Crystal, Space group, Case, Functional, Remark, Result
monoclinic Al7BN8, "Cm, #8", "K(i), alloy with an ordered atomic arrangement", r2SCAN meta-GGA, "may be far off, from a poor partition", "Q_Bader(K), q = +1 0.68 e"
Al2SbAs, P-4m2, "K on Al's site, an ordered alloy", r2SCAN+rVV10, -, "Q_Bader(K), q = +1 0.75 e; Q_Bader(K), q = 0 0.72 e; Q_Bader(K), q = -1 0.72 e; Q_Bader(K), q = -2 0.71 e"
monoclinic GaAl7N8, "Cm, #8", "K(Al), alloy with ordered site occupancy, 2a crystallographic site with 4 adjacent nitrogen atoms, 1.90 Å away on average", r2SCAN meta-GGA, -, "Q_Bader(K), q = -2 0.68 e"